* NbPtTa (space group Fmmm): HSE12s+SOC density of states within about 0.2 eV of the Fermi energy 0.590 states/eV per atom
* AsBiSb2Sc4 (space group P2/m), (001)-plane biaxial strain: -3.6%: HSE06 hybrid DFT density of states within about 0.2 eV of the Fermi energy 0.121 states/eV per atom, ΔE vs. the undeformed cell 25.89 meV/atom, average in-plane stress (tensile positive) -4.813 GPa
* Nb2Rh3Ti (space group P4/mmm): DFT (PBEsol) C33 358.7 GPa, C44 97.19 GPa, ν (Hill average) 0.344, longitudinal sound velocity vl (polycrystalline) 5.854 km/s, transverse acoustic velocity vT in polycrystalline form 2.854 km/s, Debye temperature from elastic constants 386.9 K
* BaSn2Te4Tl2 (space group C2/m): DFT (PBEsol) V/N 34.5 Å³/atom
* BeCd4Se5 (space group I-4): DFT (PBEsol) (remark: doubtful) average ε∞ 7.524, static refractive index n(0) averaged over directions 2.743
* Br2Se2Ti (space group C2/m), in the unit cell of ZrSe2Br2: HSE06+D3 (remark: without LO-TO splitting) highest Γ-point phonon frequency 353 cm⁻¹
* WSTe (space group F-43m): DFT-LDA density of states within about 0.4 eV of the Fermi energy 0.662 states/eV per atom
* Ag2W (space group Immm): rev-vdW-DF2 formation energy from the elements 0.80 eV atom⁻¹
* Ag2CuTe4V (space group P-42m): HSE06 hybrid DFT computed bandgap energy 1.21 eV
* Nb2W (space group I4/mmm): MACE-MPA-0 (machine-learned potential) (remark: without LO-TO splitting) highest Γ-point phonon frequency 226 cm⁻¹
* GaInS3 (space group P2_1/m): rVV10 V/N 23.9 Å³/atom
* ordered Ca2AuAs0.5P0.5 (space group P2/m): PET-OMat-S (machine-learned potential) V/N 27.9 Å³/atom
* Au2Pt3 (space group P-3m1): DFT (PBEsol) C33 313.4 GPa, C44 22.93 GPa, ν (Hill average) 0.404, longitudinal sound velocity vl (polycrystalline) 3.831 km/s, transverse acoustic velocity vT in polycrystalline form 1.535 km/s, Debye temperature from elastic constants 206.3 K
* CuO3Sn (space group Pmma): HSE06+D3(BJ) net magnetization 0.20 Bohr magnetons per atom
* GaMn2Ti (space group Fm-3m), in the unit cell of WMn2Ga: WC (remark: doubtful) density of states within about 0.2 eV of the Fermi energy 0.630 states/eV per atom, average band velocity magnitude at EF 1.858 10⁵ m/s, DOS spin polarization near EF -59.77 %, maximum site-projected spin moment 1.951 μ_B
* Pb3ZnSe3Te (space group R3m), on the lattice of Pb3CdSe3Te: DFT (PBEsol) (remark: doubtful: the cell's symmetry or starting geometry may have kept it from a lower structure; without LO-TO splitting) highest Γ-point phonon frequency 141 cm⁻¹
* ordered In0.4Al0.6As (space group I-4m2), at p = 1 GPa: r2SCAN meta-GGA V/N 24.6 Å³/atom
* Zn2Sn2S3Se (space group R3m): r2SCAN meta-GGA (remark: doubtful: it relaxed to a cell whose proportions differ from the given one's by over 8%) incompressibility 21 GPa
* ordered Zn0.5Cd0.5O (space group P4/mmm), +2.4% uniaxial strain parallel to [001]: HSE06 hybrid DFT (remark: doubtful) computed bandgap energy 0.87 eV
* SrMg2SnSi (space group I4mm): r2SCAN meta-GGA incompressibility 48 GPa
* B2Mo2V (space group P4/mbm): DFT (PBEsol) incompressibility 311 GPa
* ordered BaSe0.8Te0.2 (space group I4/m): DFT (PBEsol) V/N 36.5 Å³/atom
* Ag4SbSn (space group P4/mmm), (110)-plane biaxial strain: +0.5%: r²SCAN+SOC V/N 20.4 Å³/atom
* CaY2Au3 (space group P4/mmm): r2SCAN meta-GGA V/N 23.3 Å³/atom